Computed values

compound & system & functional & remark & 0 K thermochemical threshold energy [eV] \\
\hline
gas-phase dissociative ionization e⁻ + YMe → Y + CH3⁺ + 2 e⁻ & - & r2SCAN-D4//ωB97X-D3(BJ) & not checked against measurements; an atom's spin-orbit lowering may be too small & 12.63 \\
gas-phase dissociative electron attachment e⁻ + norbornadiene → C7H7⁻ (SMILES C1=CC2C=C[C]1C2) + H & parent molecule: bicyclo[2.2.1]hepta-2,5-diene & PBE0-D3(BJ)//ωB97X-D3(BJ) & not checked against measurements & 4.00 \\
electron-impact dissociative attachment of RuH$_{2}$(CO) gas forming RuH(CO) and H⁻ & - & PBE0-D3(BJ)//ωB97X-D3(BJ) & not checked against measurements & 2.20 \\
gas-phase ion-pair dissociation e⁻ + O$_{2}$CH → CO$_{2}$⁺ + H⁻ + e⁻ & parent molecule: the neutral radical of the formato ligand & B2GP-PLYP-D3(BJ)//ωB97X-D3(BJ) & not checked against measurements & 12.62 \\
gas-phase dissociative ionization e⁻ + Mo(CNMe) → Mo + CNMe⁺ + 2 e⁻ & CNMe: methyl isocyanide & ωB97M-V//ωB97X-D3(BJ) & not checked against measurements; a ground state's spin is unsure & 11.91 \\
gas-phase dissociative electron attachment e⁻ + RuMeF2 → RuMeF + F⁻ & - & ωB97M-V//ωB97X-D3(BJ) & not checked against measurements & 1.34 \\
the gas-phase ion-pair formation e⁻ + SbH2(NHMe) → SbH(NHMe)⁺ + H⁻ + e⁻ & - & PBE0-D3(BJ)//ωB97X-D3(BJ) & not checked against measurements & 8.98 \\
gas-phase dissociative ionization e⁻ + PGMEA → CH3OCH2CHCH3⁺ (rearranged) + OAc + 2 e⁻ & parent molecule: 1-methoxy-2-propyl acetate & ωB97M-V//ωB97X-D3(BJ) & - & 9.77 \\
dissociative ionization of gaseous SF$_{2}$Br into SFBr + F⁺ + 2 e⁻ by electron impact & - & ωB97M-V//ωB97X-D3(BJ) & not checked against measurements & 19.50 \\
gas-phase dissociative electron attachment e⁻ + NbMe3 → NbMe2 + CH3⁻ & - & B2GP-PLYP-D3(BJ)//ωB97X-D3(BJ) & not checked against measurements & 2.81 \\
gas-phase dissociative ionization e⁻ + AlMe(nBu) → AlMe⁺ + nBu + 2 e⁻ & - & PBE0-D3(BJ)//ωB97X-D3(BJ) & not checked against measurements & 9.42 \\
gas-phase dissociative ionization e⁻ + Zr(vinyl)(OMe)3 → Zr(OMe)3 + C2H3⁺ + 2 e⁻ & - & PBE0-D3(BJ)//ωB97X-D3(BJ) & not checked against measurements & 12.02 \\
gas-phase dissociative ionization e⁻ + MoO2Cl(NMe2) → MoO2(NMe2) + Cl⁺ + 2 e⁻ & - & PBE0-D3(BJ)//ωB97X-D3(BJ) & not checked against measurements & 17.31 \\
gas-phase dissociative electron attachment e⁻ + AlH3(NMe3) → AlH3⁻ + NMe3 & - & ωB97M-V//ωB97X-D3(BJ) & not checked against measurements & 1.11 \\
formation of the BH$_{2}$⁺/NCO⁻ ion pair in electron collisions with free BH$_{2}$(NCO) molecules & - & r2SCAN-D4//ωB97X-D3(BJ) & not checked against measurements & 10.92 \\
reaction ZrF(NH$_{2}$)(g) + e⁻ → Zr(NH$_{2}$)⁺(g) + F(g) + 2e⁻ & - & CCSD(T)//ωB97X-D3(BJ) & not checked against measurements; a ground state's spin is unsure & 12.77 \\